When an Al atom (in C2H6Al; bonded to 2 C, and to 2 O of the surface) of the adsorbed product of the step O-H* + AlMe3 → O-AlMe2* + CH4 on hydroxylated hexagonal La2O3(0001), with 10.0 OH per nm² (coverage 0.83 per nm²) is calculated with r²SCAN ΔSCF on r²SCAN+rVV10 geometries (remark: not checked against measurements; one of several forms of this termination; the surface is metastable, as it has a lower form; the product may have lower forms), the initial-state component of the Al 2p3/2 core-level shift (CLS) with respect to Al bonded to 3 C in the free AlMe3 molecule is -1.84 eV.